DFT results

When an O atom (bonded to 1 In, 1 Ga and 1 Zn at 1.83 to 2.12 Å) in amorphous In-Ga-Zn-O (In:Ga:Zn = 4:1:1) (defect-free, quenched sample 7) is calculated with LAK on r2SCAN geometries (remark: such values missed their lab check; a learned potential made the glass), the ¹⁷O NMR quadrupolar coupling parameter C_Q is 2.72 MHz.

We ran LAK on r2SCAN geometries on an O atom (bonded to 1 In and 3 Zn; 3.08 Å from the defect) at an O vacancy (charge +2; the missing O was bonded to 4 Zn; nearest metals Zn at 2.1 Å, Zn at 2.4 Å, Zn at 2.5 Å, Zn at 3.1 Å and Zn at 3.2 Å) in amorphous indium zinc oxide with an atomic In:Zn ratio of 1:5 (remark: such values missed their lab check; a learned potential made the glass; includes a lasting rearrangement of the glass) and found that its ¹⁷O NMR quadrupolar coupling parameter C_Q is 3.63 MHz.

When an O atom (bonded to 3 Ga at 1.83 to 1.99 Å) in amorphous Ga-Zn oxide (Ga:Zn = 5:1) (defect-free, quenched sample 6) is calculated with LAK on r2SCAN geometries (remark: such values missed their lab check; a learned potential made the glass), the ¹⁷O NMR quadrupolar coupling parameter C_Q is 5.52 MHz.

When an O atom (bonded to 1 In and 2 Ga; 2.68 Å from the defect) at an O vacancy holding one H (charge -1; as H on metal; the missing O was bonded to 1 In and 2 Ga; nearest metals Ga at 1.8 Å, In at 2.1 Å, Ga at 2.1 Å, Ga at 3.4 Å and Ga at 3.6 Å) in amorphous indium gallium oxide with an atomic In:Ga ratio of 1:5 is calculated with LAK on r2SCAN geometries (remark: such values missed their lab check; a learned potential made the glass; metals trap two of the electrons, and in HSE06 such forms are almost never as stable as charge +1), the ¹⁷O NMR quadrupolar coupling parameter C_Q is 4.59 MHz.

When an O atom (bonded to 1 Ga and 4 Zn; 2.72 Å from the defect) at an O vacancy holding one H (charge +1; as H on metal; the missing O was bonded to 1 In, 1 Ga and 2 Zn; nearest metals Zn at 1.8 Å, Zn at 1.9 Å, In at 2.2 Å, Ga at 2.3 Å and Zn at 3.4 Å) in amorphous In-Ga-Zn oxide (In:Ga:Zn = 2:1:3) is calculated with HSE06 on r2SCAN geometries (remark: such values missed their lab check; a learned potential made the glass; the sign means little, as η is near 1), the ¹⁷O NMR quadrupolar coupling parameter C_Q is 1.18 MHz.

When an O atom (bonded to 3 Ga; 1.97 Å from the defect) at an O vacancy (charge +2; the missing O was bonded to 4 Ga; nearest metals Ga at 2.1 Å, Ga at 2.1 Å, Ga at 2.3 Å, Ga at 2.4 Å and Ga at 3.1 Å) in amorphous-phase Ga2O3 is calculated with LAK on r2SCAN geometries (remark: such values missed their lab check; a learned potential made the glass), the ¹⁷O NMR quadrupolar coupling parameter C_Q is 5.14 MHz.

We ran DFT-r2SCAN on an O atom (bonded to 1 Ga and 2 Zn; to 2 Ga and 2 Zn without the defect; 3.68 Å from the defect) at an O vacancy (charge +2; the missing O was bonded to 1 Ga and 2 Zn; nearest metals Zn at 1.8 Å, Ga at 1.9 Å, Zn at 2.2 Å, Ga at 3.1 Å and Zn at 3.4 Å) in amorphous gallium zinc oxide with an atomic Ga:Zn ratio of 1:2 (remark: such values missed their lab check; a learned potential made the glass; includes a lasting rearrangement of the glass) and found that its ¹⁷O NMR quadrupolar coupling parameter C_Q is -4.92 MHz and its electric-field-gradient (EFG) asymmetry η is 0.72.

When an O atom (bonded to 2 In and 1 Ga; 3.03 Å from the defect) at interstitial H (charge -1; as a hydroxyl; nearest metals Ga at 2.3 Å, In at 2.5 Å, Ga at 2.5 Å, In at 2.6 Å and In at 2.9 Å) in amorphous In-Ga-Zn-O (In:Ga:Zn = 3:2:1) is calculated with DFT-r2SCAN (remark: such values missed their lab check; a learned potential made the glass; metals trap two of the electrons, and in HSE06 such forms are almost never as stable as charge +1; includes a lasting rearrangement of the glass), the ¹⁷O NMR quadrupolar coupling parameter C_Q is 5.30 MHz and the electric-field-gradient (EFG) asymmetry η is 0.23.